Simulation summary

KNaMnH6 [F-43m] by PBEsol+DMFT -> largest paramagnetic-state d-shell local moment at long times 3.252 μ_B, maximum equal-time d-shell moment 3.409 μ_B
ζ′-SnAu5, Nb_Au (next to 10 Au and 2 Sn), substituted fraction x = 1/20 by optB86b-vdW -> electronic DOS in a window of about ±0.4 eV centered on the Fermi energy 0.384 states/eV per atom
Pd2AsTe [P21/c, #14], (010) surface, d_slab = 16.1 Å by r2SCAN -> electronic DOS in a window of about ±0.2 eV centered on the Fermi energy 0.488 states/eV per atom
Cu3Co2Hf3 [P31m, #157], Ir_Co, substituted fraction x = 1/6 by SevenNet-0 (machine-learned potential) -> substitutional energy -0.81 eV
Ti3Se5 [P-1], neutral Ti vacancy (site 4 of 4), 32-atom cell, Ti-rich by r²SCAN+SOC (remark: doubtful: it includes the strain energy of another functional's geometry) -> ΔEf 3.55 eV
Sn3Zn4GeN8 [P1, #1] by r2SCAN -> volume per atom 13.0 Å^3/atom
Sn2Si4C3Ge3 [Pm], neutral Ge vacancy (site 2 of 3), 24-atom cell, from the pure elements by r²SCAN+rVV10 (remark: doubtful) -> ΔEf 0.21 eV
GaIn5P4Sb2 [C222, #21], P_i⁰, pure-element reservoirs, 24-atom supercell by MACE-MPA-0 (machine-learned potential) -> ΔEf 1.84 eV
SnFeNbLi [F-43m, #216], (110) surface, d_slab = 4.3 Å by HSE06 -> calculated energy band gap 0.00 eV
MgTl2Cl4 [C2/m], (110) surface, 10.8 Å film by vdW-DF-C09 -> E_vac − E_CBM 2.44 eV
YZr2Ga [Cmcm] by rMS-RPBEl -> electronic DOS in a window of about ±0.2 eV centered on the Fermi energy 1.111 states/eV per atom
MnCa2SbO6 [C2/m, #12], V_O⁰ (3-fold site), simulation box of 40 atoms by PBEsol (remark: not the ground state) -> total spin moment ms of the cell 16 μ_B, maximum spin magnetic moment on a single atom 3.285 μ_B
AlInPAs [R3m, #160], Al_P⁰ (next to 1 Al and 3 In), pure-element reservoirs, 32-atom supercell by PET-OMat-S (machine-learned potential) -> ΔEf 2.76 eV
AlAgRuTi [I-4m2, #119], Ru_Ag⁰, pure-element reservoirs, 36-atom supercell by PET-OMat-S (machine-learned potential) -> ΔEf -1.44 eV
Fe4MoTa [F-43m, #216], V_Mo⁰, simulation box of 24 atoms by PBEsol -> electronic DOS in a window of about ±0.4 eV centered on the Fermi energy 1.290 states/eV per atom, spin polarization near EF 2.14 %, total spin moment ms of the cell 18 μ_B, maximum spin magnetic moment on a single atom 1.248 μ_B
BiInCs2I6 [R-3, #148], (10-10) surface, d_slab = 10.2 Å by LDA (remark: doubtful: it includes the strain energy of another functional's geometry) -> surface energy σ 0.18 J/m2